First-principles data

Task: estimate the PBE+D3(BJ) result for a freestanding sheet of tetragonal LaOI in P4/nmm, tetragonal (number of layers: 1).
Answer: electron affinity (EA) 3.1 eV

Q: What does PBE+D3(BJ) give for a freestanding sheet of orthorhombic ordered SnS1.5Se0.5 in Pmc2_1, orthorhombic (number of layers: 1) (remark: doubtful)?
A: The ionization energy is 6.2 eV.

Task: estimate the DFT (LDA) result for a (11-20) slab of rhombohedral ordered Cd0.5Hg0.5Te in R3m, rhombohedral (7.1 Å thick film).
Answer: electron affinity (EA) 3.8 eV

Q: What does DFT-PBEsol give for a (11-20) slab of ferroelectric LiNbO3 (7.7 Å thick film)?
A: The mean distance to the closest neighbouring atom is 1.877 Å, the z_max − z_min of the slab's atomic positions is 7.945 Å and the minimum atomic pair distance r_min is 1.758 Å.